crystal; space group; functional; remark; result
PaNa₃F₇; No. 8; r²SCAN; -; atomic volume 15.2 A^3/atom
C₂₀H₁₄ClNO₂; No. 2; r2SCAN+rVV10; -; "average net Bader charge per C atom 0.12 e; average net Bader charge per H atom 0.11 e; average net Bader charge per O atom -1.20 e; average net Bader charge per N atom -1.34 e; average net Bader charge per Cl atom -0.24 e"
Sn₂Al₄Y₃; No. 12; r²SCAN; -; "Al–Al nearest-neighbor distance 2.46 Å; distance between the nearest aluminum and tin atoms 2.62 Å; distance between the nearest yttrium and aluminum atoms 3.16 Å"
ScLa₂K₃S₆; No. 12; r2SCAN+rVV10; -; "distance between the nearest scandium and sulfur atoms 2.66 Å; distance between the nearest lanthanum and sulfur atoms 2.88 Å; distance between the nearest potassium and sulfur atoms 3.14 Å"
Sc2AgAu3; P4mm; r²SCAN; -; ρ × λ (worst axis) 25.4 ×10⁻¹⁶ Ω m²
PdPm₂BaO₅; No. 127; r²SCAN; 4f levels left out; "energy above the hull (EAH) 0.0 meV per atom; calculated density 7.66 g/cc"
Ca₂BO₃Cl; No. 14; r²SCAN; -; "n-type DOS effective mass 0.51 m0; effective DOS Nc (T = 300 K) 9e+18 cm^-3; splitting between the lowest and second-lowest conduction bands 0.33 eV; effective mass of a hole (m*h) 5.6 m0; density of states effective mass of holes 6.0 m0; effective DOS Nv (T = 300 K) 3.7e+20 cm^-3"
CdMg₂Cs₃Cl₉; No. 164; r2SCAN + spin-orbit coupling; -; "magnitude of the valence-band spin splitting 0.00 meV; VB spin-splitting coefficient α 0.00 eV Å; conduction-band spin splitting 0.00 meV; conduction-band spin-splitting constant α 0.00 eV Å"